With DFT-HSE06, we obtain for Zn3BeS4 (R3m) a formation energy of -0.98 eV/atom.
With r2SCAN+rVV10, we obtain for Ca2LaAgF8 (I4/mmm) a formation energy of -3.81 eV/atom.
With DFT-r2SCAN, we obtain for Tb3InC (Pm-3m) a formation energy of -0.66 eV/atom.
Calculations on Sr2CaMoO6 (I4/m) with r2SCAN+rVV10 yield a formation energy of -2.98 eV/atom.
Calculations on ZrMnPt6 (P4/mmm) with DFT-r2SCAN yield a formation energy of -0.83 eV/atom.
Calculations on ScZr2N3 (Immm) with DFT-r2SCAN yield a formation energy of -2.05 eV/atom.
With DFT-r2SCAN, we obtain for Rb2TaF7 (Pmmn) a formation energy of -3.46 eV/atom.
Calculations on Ba2EuCu3O7 (Pmmm) with DFT-r2SCAN yield a formation energy of -1.93 eV/atom.
With r2SCAN+rVV10, we obtain for La3PbC (Pm-3m) a formation energy of -0.58 eV/atom.
Calculations on Tm5Cd3 (P63/mcm) with DFT-r2SCAN yield a formation energy of -0.21 eV/atom.
Calculations on Tm6Ni2Sn (Immm) with DFT-PBEsol yield a formation energy of -0.45 eV/atom.
With DFT (LDA), we obtain for HfTeS (P3m1) a formation energy of -1.20 eV/atom.
With DFT-r2SCAN, we obtain for BaAgGe (Imm2) a formation energy of -0.48 eV/atom.
With DFT-r2SCAN, we obtain for W6Mo (R-3) a formation energy of 0.00 eV/atom.
With DFT-r2SCAN, we obtain for Tb3MoB7 (Cmcm) a formation energy of -0.64 eV/atom.
With DFT-r2SCAN, we obtain for CuAlSiO4 (R3c) a formation energy of -2.47 eV/atom.
Calculations on HfSn (P213) with DFT-r2SCAN yield a formation energy of -0.29 eV/atom.
With DFT-r2SCAN, we obtain for YAgTe2 (P-421m) a formation energy of -1.10 eV/atom.
With DFT-PBEsol, we obtain for BaGe2O5 (Cmce) a formation energy of -2.13 eV/atom.
Calculations on zircon-type HfSiO4 with DFT-HSE06 yield a formation energy of -3.31 eV/atom. In experiments on it, the formation enthalpy is -2050.6 kJ/mol (hafnon (zircon structure), 298 K, drop solution calorimetry).
Calculations on Tb2SeS2 (Immm) with DFT-r2SCAN yield a formation energy of -2.34 eV/atom.
With r2SCAN+rVV10, we obtain for Zr2PtSi2 (Immm) a formation energy of -1.11 eV/atom.
With DFT-r2SCAN, we obtain for ScMg2Zn (I4/mmm) a formation energy of -0.20 eV/atom.
With DFT-r2SCAN, we obtain for Ca2Cu2Sn3 (Cmcm) a formation energy of -0.42 eV/atom.